Formula & Symmetry & System & Method & Remark & Classical (Franck-Condon) emission energy for radiative electron capture at charge 0 [eV] & Franck-Condon photoionization energy for electron release from charge -1 [eV] \\
\hline
monoclinic HfO2 & P21/c & interstitial Cu, net spin 1 μB at charge 0 and 0 μB at charge -1 & HISS & one charge is never the lowest (negative U); such values missed their lab check & 0.08 & 2.18 \\